First-principles data

C4GeSi3, isolated sheet by GFN1-xTB (tight binding) => mean in-plane Young's modulus of the sheet 121.6 N/m
CSn, isolated sheet by SevenNet-0 (machine-learned potential) => mean in-plane Young's modulus of the sheet 75.84 N/m
SbScTe3, isolated sheet by GGA-PBEsol => mean in-plane Young's modulus of the sheet 57.60 N/m
MoSe2, sheet by r2SCAN+rVV10 => mean in-plane Young's modulus of the sheet 113.9 N/m
Cl2Mg, isolated sheet by DFT-LDA => mean in-plane Young's modulus of the sheet 35.99 N/m
MoSe4W, isolated sheet by GFN1-xTB (tight binding) => mean in-plane Young's modulus of the sheet 90.13 N/m
BiI6Sb, isolated sheet by r²SCAN => mean in-plane Young's modulus of the sheet 12.57 N/m
In2GaAl3Te6, sheet by PET-OMat-S+D3(BJ) (machine-learned potential) => mean in-plane Young's modulus of the sheet 49.35 N/m
Se2W, isolated sheet by GGA-PBEsol => mean in-plane Young's modulus of the sheet 125.6 N/m
PbSe2Sn, isolated sheet by GGA-PBEsol => mean in-plane Young's modulus of the sheet 52.59 N/m
Se4Te2W3, isolated sheet by PET-OMAD-S+D3(BJ) (machine-learned potential) => mean in-plane Young's modulus of the sheet 109.6 N/m
HfSn3Se2S6, sheet by GGA-PBE => mean in-plane Young's modulus of the sheet 59.32 N/m
ScFeCl6, sheet by MACE-MPA-0 (machine-learned potential) => mean in-plane Young's modulus of the sheet 19.40 N/m
Br4Cl2Mg3, isolated sheet by PET-MAD-S 1.6 (machine-learned potential) => mean in-plane Young's modulus of the sheet 35.85 N/m
CrCl3, sheet by GGA-PBEsol => mean in-plane Young's modulus of the sheet 35.73 N/m, largest spin moment on one atom 2.697 μB
BN, isolated sheet by GGA-PBEsol => mean in-plane Young's modulus of the sheet 276.6 N/m
Cl3Fe, isolated sheet by MACE-MPA-0 (machine-learned potential) (remark: not the ground state) => mean in-plane Young's modulus of the sheet 5.88 N/m